Calculated properties

Task: estimate the MS1 result for Ca4GeS5 (I4) (remark: doubtful: the cell isn't fully relaxed).
Answer: volume 23 Å³/atom

Task: estimate the PBEsol+DMFT result for CoB (Cmcm).
Answer: largest lasting moment of a d shell in the paramagnet 0.103 μB, largest instantaneous moment of a d shell 1.410 μB and mass enhancement of the quasiparticles 1.312